First-principles data

Sc2CoAgSn2 in Pmc21
functional: r²SCAN+rVV10
largest atomic moment: 1.58 μB
magnetisation: 0.00 T
size of the spin polarisation at Fermi level: 0.00 %
lead of parallel spins over the best other order: -23 meV per magnetic atom

Sr2FeTaO6 in P21/c, (11-1) face
functional: PET-MAD, on structures that it relaxed and DFT didn't
remark: on (11−1), next to Fe and O
barrier to splitting gaseous H2 by a learned potential, which relaxed the structures: 0.20 eV
barrier to splitting adsorbed H2 by a learned potential, which relaxed the structures: 0.38 eV
transition-state energy for splitting H2 by a learned potential, which relaxed the structures: 0.20 eV
energy of H2's fragments side by side by a learned potential, which relaxed the structures: 0.12 eV

ScAlTe3 in Cmc21
functional: rev-vdW-DF2
net moment: 0.0 μB per atom

Mg4HgCd11Te16 in I-42m, (110) surface
functional: r²SCAN
surface energy: 0.3 J/m²